ZrSSe/SnSe2 heterobilayer (ZrSSe on top, ordered Se-Zr-S from the bottom) under interlayer sliding from AbC AbC to AbC BcA stacking, sites lettered from the bottom, anions in capitals, strained to a common lattice by LDA (remark: not checked against measurements) => peak interlayer shear stress (out of AbC AbC stacking) 527 MPa